DFT results

Task: estimate the HSE06 result for a neutral arsenic monovacancy (next to 3 Al and 1 Ga) in Al2GaPAs2 in #156 (+1.5% biaxial strain in the (0001) plane of the ordered structure, 24-atom supercell).
Answer: calculated HOMO-LUMO gap 0.000 eV

Q: What does SCAN give for SnZrSi2SO7 in #8 (remark: doubtful: it includes the strain energy of another functional's geometry)?
A: The excess enthalpy over a mechanical mixture of Cm Zr2Si2SO7 and Cm Sn2Si2SO7 is -24.71 meV per atom.